With HSE06 on r2SCAN geometries, we obtain for GaAs (space group F-43m) doped with C to 1.4×10²¹ cm⁻³ (6.25% substitution of As) (neutral dopants on a regular lattice, r2SCAN cell of the dopant-free crystal, SOC off) (remark: this method missed its lab check) a rigid-band blue shift of the absorption edge of the undoped host at the same hole density of 0.652 eV, an optical effective mass of the undoped host at the same hole concentration in the rigid-band approximation of 0.428 m_e and an unscreened Drude plasma frequency of the pure host with equivalent rigid-band hole doping of 2.10 eV.

Calculations on InAs (F-43m) with Cd on 3.12% of the In sites (5.6×10²⁰ cm⁻³) (periodic array of neutral dopants, at the undoped r2SCAN+rVV10 lattice, no spin-orbit coupling) with TASK on r2SCAN geometries (remark: the same calculation in HSE06 missed its lab check) yield an upward shift of the absorption onset energy of 0.357 eV, a hole optical effective mass of 0.464 m_e and an intraband plasma frequency of 1.28 eV.

Calculations on heavily molybdenum-doped ZnO (P63mc, 6.25% of the zinc replaced, 2.6×10²¹ dopant atoms/cm³) (neutral dopants on a regular lattice, r2SCAN cell of the dopant-free crystal, SOC off) with TASK on r2SCAN geometries (remark: the same calculation in HSE06 missed its lab check; dopant states pin the Fermi level, so the carrier count is an estimate) yield a shift of the absorption onset to higher energy on filling the rigid bands of the undoped host with as many electrons of 1.636 eV, an electron optical mass (pristine host, rigid-band model, same carrier concentration) of 0.513 m_e and an unscreened plasma frequency ħω_p (rigid-band model of the undoped host, same electron density) of 2.25 eV.

Calculations on crystalline germanium (Fd-3m) with 3.4×10²⁰ cm⁻³ of phosphorus impurities occupying 0.781% of the lattice sites (periodically repeated neutral dopants, lattice constants fixed at the undoped r2SCAN values, no SOC, L-point conduction band edge) with TASK on r2SCAN geometries (remark: the same calculation in HSE06 missed its lab check; the sampled k-points may miss some valleys) yield an upward shift of the absorption onset energy (pristine host, same electron density, uniform neutralising background) of 0.370 eV, an electron optical mass in the jellium-doped pure host at equal carrier density of 0.149 m_e and an unscreened plasma energy ħω_p of the undoped host at the same electron density in jellium of 1.78 eV.

With LAK on r2SCAN geometries, we obtain for Al-doped Ge (Fd-3m, 3.12 at.% substitutional Al, 1.4×10²¹ cm⁻³) (periodically repeated neutral dopants, lattice constants fixed at the undoped r2SCAN values, no SOC, L-point conduction band edge) (remark: the same calculation in HSE06 missed its lab check) a rigid-band blue shift of the absorption edge of the undoped host at the same hole density of 0.877 eV, an optical effective mass of the undoped host at the same hole concentration in the rigid-band approximation of 0.327 m_e and an unscreened Drude plasma frequency of the pure host with equivalent rigid-band hole doping of 2.40 eV.

Calculations on InAs:Si (F-43m, N_Si = 5.6×10²⁰ cm⁻³, 3.12% of As sites) (periodic dopant array, charge state q = 0, cell fixed to the undoped r2SCAN+rVV10 lattice, no SOC) with LAK on r2SCAN geometries (remark: the same calculation in HSE06 missed its lab check) yield a rigid-band blue shift of the absorption edge of the undoped host at the same hole density of 0.353 eV, an optical effective mass of the undoped host at the same hole concentration in the rigid-band approximation of 0.490 m_e and an unscreened Drude plasma frequency of the pure host with equivalent rigid-band hole doping of 1.25 eV.

Calculations on InP:C (F-43m, N_C = 6.1×10²⁰ cm⁻³, 3.12% of P sites) (periodic dopant array, charge state q = 0, cell fixed to the undoped r2SCAN+rVV10 lattice, no SOC) with TASK on r2SCAN geometries (remark: the same calculation in HSE06 missed its lab check) yield an upward shift of the absorption onset energy of 0.164 eV, a hole optical effective mass of 0.509 m_e and an intraband plasma frequency of 1.29 eV.

Calculations on SnO2 (tetragonal, P42/mnm) with 3.12% Sb occupancy of the Sn site (8.6×10²⁰ cm⁻³) (neutral dopants on a regular lattice, r2SCAN cell of the dopant-free crystal, SOC off) with LAK on r2SCAN geometries (remark: the same calculation in HSE06 missed its lab check) yield a shift of the absorption onset to higher energy on filling the rigid bands of the undoped host with as many electrons of 1.238 eV, an electron optical mass (pristine host, rigid-band model, same carrier concentration) of 0.381 m_e and an unscreened plasma frequency ħω_p (rigid-band model of the undoped host, same electron density) of 1.77 eV.